PBEsol on HSE06 geometries run on A-La2O3, F-on-O substitution, charge 0, spin 1/2, on the O site with 6 La at a mean 2.73 Å, about C3v symmetry, nucleus: La with 7 O at 2.37 to 2.86 Å, with the most spin, mean of 3 alike (remark: hardly checked against measurements for such a metal; this charge is never the stable one; the defect's images may have set the spin's place; the orbital term is left out, and may be large; the isotropic part lacks core polarization) finished: isotropic part of the ¹³⁹La hyperfine tensor = 3.52 MHz, ¹³⁹La dipolar hyperfine term A_dip (A∥ = A_iso + 2A_dip) = 5.49 MHz